Simulation summary

| Crystal | Symmetry | System | Method | Result |
|---|---|---|---|---|
| HgPbSeTe | #186 | - | PBE+D3(BJ) | a-axis length 4.396 Å; cell length c 16.79 Å; crystal density 7.264 g cm⁻³; average distance from each atom to its closest neighbor 2.810 Å; shortest Se–neighbor distance in the first coordination shell 2.610 Å; d_max from Se to its first coordination shell 2.610 Å |
| InGaSb2 | P3m1 | -3.6% uniaxial strain along [11-20] | GGA-PBEsol | a-axis length 4.446 Å; cell length c 7.378 Å; crystal density 5.772 g cm⁻³; average distance from each atom to its closest neighbor 2.678 Å; shortest Ga–neighbor distance in the first coordination shell 2.650 Å; d_max from Ga to its first coordination shell 2.698 Å |